r2SCAN meta-GGA gives the (111) face of Cu3Au-type La₃In (d_slab = 5.9 Å) a surface energy per unit area of 0.77 J m-2.